Calculated properties

With r²SCAN+rVV10, we obtain for a single Ru adatom on Au(111) under 1.5% of biaxial tension a d_min(adatom–Au) at the lowest-energy adsorption site of 2.59 Å, a perpendicular height over the clean surface's highest atom, in the most favorable site of 1.76 Å, a Bader charge at the most stable site of 0.45 e, an adatom local spin magnetic moment, magnitude, by Hirshfeld analysis at the energetically most favourable site of 2.82 Bohr magnetons and an energy in the hcp hollow less that in the fcc hollow of 0.071 eV. With hybrid DFT (HSE06), we obtain for F on O's site in amorphous In-Ga-Zn oxide (In:Ga:Zn = 2:3:1) (at an O site originally bonded to Ga at 1.91 Å, Zn at 1.95 Å, Zn at 1.98 Å, In at 2.20 Å) (remark: a learned potential made the glass; not checked against measurements; one site in one model; a lower form of another sort isn't counted) a Fermi level, counted upwards from the conduction band minimum, at which the ion takes two electrons and parts into a neutral O vacancy and a distant ion (charge +1) of 0.21 eV. With HSE06 ΔSCF on r²SCAN+rVV10 geometries, we obtain for a C atom (bonded to 3 H and C; one of 2 alike) of intact adsorbed iPrOH on monoclinic HfO2(-111) fluorinated to 18.3 F atoms/nm² (adsorbate coverage of 0.76 per nm²) (remark: not checked against measurements; the surface is metastable, as it has a lower form; a bond of the surface opens) a C 1s chemical shift with respect to C bonded to 3 H and C in isopropyl alcohol vapor, averaged over 2 atoms of 0.43 eV. Calculations on an O atom (bonded to 4 Zn at 1.93 to 2.06 Å) in amorphous Ga-Zn oxide (Ga:Zn = 2:1) (defect-free, quenched sample 7) with r²SCAN with semicore states (remark: such values missed their lab check; a learned potential made the glass) yield a ¹⁷O quadrupolar coupling constant C_Q of 1.68 MHz.